Calculated properties

Within BLYP, TeCl4 in C2/c (remark: it relaxed far from the starting structure) is found to have a lattice constant a of 27.551 Å, a lattice constant b of 16.536 Å, a lattice constant c of 25.539 Å and a cell angle β of 116.91 degrees.
Within optB86b-vdW, B33 HfPt in Cmcm is found to have a lattice constant a of 3.372 Å, a lattice constant b of 10.286 Å and a lattice constant c of 4.279 Å.
Within r²SCAN, chalcopyrite silver gallium telluride (remark: without LO-TO splitting) is found to have a highest zone-center phonon of 201 cm⁻¹.
CdI2-type cobalt(II) bromide was studied in MS2, where its spin moment of Co equals 2.58 μB. In experiments on it, the ordered moment is 2.86 μB (for Co, 4.2 K).
Within r2SCAN0, chalcopyrite zinc silicon phosphide (remark: of the electrons alone, at long wavelengths) is found to have a refractive index of 2.89 and a birefringence of 0.00680. When it is measured, the refractive index is 3.31 (at 600 nm, in the basal plane, 300 K) and the size of the birefringence is 0.007 (at 2066 nm, 300 K).
barite (barium sulfate) was studied in HSE06+D3, where its isotropic shear modulus equals 20.9 GPa, its isotropic Young's modulus equals 56.2 GPa, its isotropic Poisson's ratio equals 0.344, its elastic constant C11 equals 99.8 GPa, its elastic constant C12 equals 53.8 GPa and its elastic constant C13 equals 36.0 GPa. When BaSO4 (Pnma) is measured, the shear modulus is 23.8 GPa (barite, isotropic polycrystalline average), the Young's modulus is 57.8 GPa (barite, polycrystal, natural massive barite) and the Poisson's ratio is 0.31 (barite).
Within LAK, A15 triniobium aluminide in Pm-3n is found to have a spin moment of Nb of 0.21 μB.
Within LDA, Ti2AlC MAX phase (remark: without LO-TO splitting) is found to have a highest zone-center phonon of 677 cm⁻¹.